{"compound": "As3BaSbTi3", "space_group": "Fmmm", "method": "r2SCAN+rVV10", "ΔE_f [eV per atom]": -1.0}
{"compound": "In4S20Sn3Ta3", "space_group": "Pm", "method": "r²SCAN", "ΔE_f [eV per atom]": -0.7}
{"compound": "O12Ti3W2", "space_group": "C2/m", "method": "r2SCAN+U", "ΔE_f [eV per atom]": -2.8}
{"compound": "GaHfNi2", "space_group": "Fm-3m", "method": "r²SCAN", "ΔE_f [eV per atom]": -0.6}
{"compound": "B8N12O7Sr9", "space_group": "Pm", "method": "r2SCAN+rVV10", "ΔE_f [eV per atom]": -1.8}
{"compound": "AlCuNb2Zn2", "space_group": "C2/m", "method": "r²SCAN", "ΔE_f [eV per atom]": -0.3}
{"compound": "ZrTa5C6", "space_group": "C2/m", "method": "r²SCAN", "ΔE_f [eV per atom]": -0.8}
{"compound": "Ga2P2HCl", "space_group": "Pmn21", "method": "r2SCAN+rVV10", "ΔE_f [eV per atom]": -0.6}